Calculated properties

With LAK on r²SCAN geometries, we obtain for an O atom (bonded to 2 In, 1 Ga and 1 Zn; 3.05 Å from the defect) at an O vacancy holding two H (charge +2; as one H on metal and a hydroxyl; the missing O was bonded to 3 In and 1 Zn; nearest metals In at 2.1 Å, In at 2.1 Å, In at 2.6 Å, Zn at 2.7 Å and Ga at 3.2 Å) in a-InGaZnO4 (cooling rate 3 K/ps) (remark: such values missed their lab check; a learned potential made the glass; the sign means little, as η is near 1) a quadrupole coupling C_Q of ¹⁷O of 1.79 MHz.